Simulation summary

At the optB86b-vdW on r2SCAN geometries level, vacancy-mediated migration of Fe in hexagonal zirconium diboride (ZrB2) (P6/mmm) (substitutional on the Zr site, paired with a Zr vacancy, chemical potentials limited by the elemental phases or spontaneous vacancy formation, competing compounds neglected) (remark: the same calculation in r2SCAN missed its lab check; may not be converged with the cell's size; diffusion in real samples may be far faster) shows an activation energy for diffusion including vacancy formation in the zirconium-rich limit of 9.98 eV and an activation energy for diffusion including vacancy formation in the boron-rich limit of 6.82 eV.